DFT results

Compound  Symmetry  Case  Functional  Defect formation energy ΔHD,q (q = +1, EF = EV) [eV]  Defect formation energy ΔHD,q (q = 0, EF = EV) [eV]  Defect formation energy ΔHD,q (q = -1, EF = EV) [eV]
Zn₂SnSe₄  I-4, #82  F atom occupying a Se lattice site, growth conditions most conducive to defect formation  r2SCAN+rVV10 with HSE06 band edges  0.47  1.40  2.38